Computed values

formula  symmetry  method  calculated smallest valence-to-conduction band separation at the same k-point [eV]
Ge3 Si1 Te4  R3m, No. 160  HSE06  0.43